First-principles data

Ca₃YO₄ in Cmmm, #65 by r2SCAN → formation energy -3.15 eV per atom
Cu₂HgSiTeS₃ in Cm, #8 by r2SCAN → formation energy -0.38 eV per atom
NbMnFeCo in F-43m, #216 by r2SCAN → formation energy -0.06 eV per atom
WRe₂Si in Fm-3m, #225 by HSE06 → formation energy -0.10 eV per atom
Ga₂Se₅ in I4/m, #87 by HSE06 → formation energy -0.44 eV per atom
Cu4Si2SeS5 in P1 by r2SCAN → formation energy -0.52 eV per atom
GeSi9C10 in Pmm2 by r2SCAN → formation energy -0.23 eV per atom
NaCa₂Lu₂AsSe₂S₂ in C2/m, #12 by r2SCAN+rVV10 → formation energy -2.05 eV per atom